formula & system & theory & remark & log10 of the reactive uptake coefficient at 300 °C, excluding site blocking by the layer \\
\hline
CH3CH(CH3)OH(ads) → CH3CH(CH2)OH(ads) + H(ads) on Ru(0001) with 0.6 nm⁻² of preadsorbed para-cymene & 1.59 nm² cell, cymene: p-cymene & harmonic transition-state theory on optB88-vdW//rev-vdW-DF2 & the same calculation in rev-vdW-DF2 missed its lab check on clean surfaces' barriers; any barrier to entering the layer is left out; may be too fast, as any rise to the separated fragments isn't counted & -2.5 \\